{"formula": "Rh3Si2", "sg": "P-3m1", "case": "(0001) facet, film thickness 5.0 Å", "xc": "revPBE", "electronic density of states near the Fermi level (within about 0.2 eV) [states/eV per atom]": 0.554}
{"formula": "HfZrO4", "sg": "P21/c", "case": "neutral vacant zirconium site, pure-element reservoirs, 36-atom supercell", "xc": "SevenNet-0 (machine-learned potential)", "formation energy E_f [eV]": 16.03}
{"formula": "InGaTe2", "sg": "R-3m", "case": "(11-20) facet, film thickness 6.4 Å", "xc": "r²SCAN", "remark": "doubtful: it includes the strain energy of another functional's geometry", "E_surf [J m-2]": 0.31}
{"formula": "CaGaGeH", "sg": "P3m1", "case": "(11-20) facet, film thickness 6.2 Å", "xc": "HSE06@PBE", "calculated band gap [eV]": 0.83}
{"formula": "HfSnO4", "sg": "P-4m2", "xc": "GGA-PBEsol", "ε_∞ (isotropic average)": 5.256, "long-wavelength index of refraction (isotropic average)": 2.293}
{"formula": "WMoSeTe3", "sg": "P3m1", "case": "neutral Li interstitial, 24-atom cell, from the pure elements", "xc": "LDA", "remark": "doubtful: it includes the strain energy of another functional's geometry", "formation energy E_f [eV]": -0.59}
{"formula": "La2AlGaO6", "sg": "R-3", "xc": "GGA-PBE", "remark": "doubtful", "hole effective mass m_h* harmonically averaged over directions [m0]": 1.671}
{"formula": "rock-salt HfN", "case": "(110) facet, film thickness 9.5 Å", "xc": "GGA-PBEsol", "average distance from each atom to its closest neighbor [Å]": 2.182, "film thickness measured between the outermost atomic centers [Å]": 7.794, "minimum distance between any two atoms [Å]": 2.138}
{"formula": "CoNiSi4", "sg": "C2/m", "xc": "LDA", "unit-cell parameter a [Å]": 6.500, "cell parameter along the b axis [Å]": 3.747, "unit cell dimension c [Å]": 6.508, "mass per unit volume [g/cm^3]": 5.112, "average distance from each atom to its closest neighbor [Å]": 2.279, "average bond length from Co to its 8 closest atoms [Å]": 2.281}
{"formula": "TaTi3Si4", "sg": "Pmmm", "case": "Ag substituting for Ti (site 1 of 3), 1 in 12", "xc": "GGA-PBE", "substitution energy [eV]": 2.24}
{"formula": "AgCu", "sg": "P3m1", "xc": "PET-OMat-S (machine-learned potential)", "minimum optical phonon frequency ω_min at the Γ point (imaginary modes negative) [cm-1]": 50.80}
{"formula": "In2Ga2Se3Te", "sg": "P3m1", "case": "manganese on the indium site (site 1 of 2), 1 of 8 replaced", "xc": "PW91", "remark": "doubtful", "net spin magnetisation per cell [Bohr magnetons]": 4.035}
{"formula": "TaNbO5", "sg": "Pmn21", "xc": "HSE06@PBE", "calculated band gap [eV]": 4.02}
{"formula": "Ni3RuSi8", "sg": "Pm-3m", "xc": "GGA-PBE", "E_form [eV per atom]": -0.38}
{"formula": "InAlGa2As3Sb", "sg": "Cm", "xc": "MACE-MPA-0 (machine-learned potential)", "polycrystalline shear modulus in the Voigt-Reuss-Hill approximation [GPa]": 26.61, "VRH-averaged elastic modulus E [GPa]": 68.92, "highest Gamma-point phonon wavenumber of the calculated cell [cm-1]": 330.1, "mixing enthalpy with respect to Cm InGa3As3Sb and Cm InAl3As3Sb [meV atom⁻¹]": -4.176, "ν_VRH": 0.295, "H_V (empirical estimate) [GPa]": 4.018}
{"formula": "Pb3C2Ge", "sg": "P3m1", "case": "neutral vacant germanium site, pure-element reservoirs, 24-atom supercell", "xc": "rSCAN", "remark": "doubtful: it includes the strain energy of another functional's geometry", "formation energy E_f [eV]": -1.27}
{"formula": "Zr2Ni", "sg": "I4/mcm", "case": "(101) facet, film thickness 4.0 Å", "xc": "PET-OMat-S (machine-learned potential)", "E_surf [J m-2]": 1.64}
{"formula": "NaCl-type LaTe", "case": "(001) facet, film thickness 16.2 Å", "xc": "PBE+SOC", "calculated band gap [eV]": 0.00, "experiment": "bulk LaTe (NaCl type, Fm-3m): band gap 0 eV (a metal, no gap)"}
{"formula": "AuGaTe2", "sg": "R3m", "case": "(11-20) facet, film thickness 9.1 Å", "xc": "GGA-PBE", "ionization potential (IP) [eV]": 5.06}
{"formula": "beta-Y2Si2O7", "sg": "C2/m", "xc": "HSE", "calculated band gap [eV]": 6.66}
{"formula": "Ca3SnTa4O14", "sg": "R-3m", "xc": "LDA", "electron effective mass m* [m0]": 0.75}
{"formula": "chalcopyrite ZnSnP2", "sg": "I-42d", "case": "(110) facet, film thickness 4.0 Å", "xc": "GGA-PBEsol", "calculated band gap [eV]": 1.11, "experiment": "bulk ZnSnP2 (I-42d): band gap 1.45 eV (298 K)"}
{"formula": "Li4Cl3F", "sg": "Pm-3m", "xc": "PET-OMAD-S (machine-learned potential)", "mean atomic volume [A^3/atom]": 14.6}
{"formula": "In2GaN2As", "sg": "Imm2", "xc": "PBE+D3", "electronic density of states near the Fermi level (within about 0.2 eV) [states/eV per atom]": 0.162}